With GGA-PBEsol, we obtain for Cr2Ta2C3 in C2/m a θD from elastic constants of 589.8 K. With r²SCAN, we obtain for lanthanum dititanate in C2/m, no. 12 a θD from elastic constants of 320.6 K.